Calculated properties

- Fe4Pt2Pd5Ni5 [Cm], Li substituting for Ni (site 3 of 3), 20% Li: LDA density of states within about 0.4 eV of the Fermi energy 0.945 states/eV per atom, spin polarization around the Fermi energy -57.90 %, net μ_spin per cell 17.03 μ_B, largest local magnetic moment (spin contribution) 3.005 μ_B
- NbMo3 [#225], manganese-for-molybdenum substitution (next to 8 Mo), Mn doping level: 16.7%: r²SCAN (remark: doubtful: the average over energy may be far from the value at the Fermi level itself, and can even change the other way) density of states within about 0.4 eV of the Fermi energy 0.602 states/eV per atom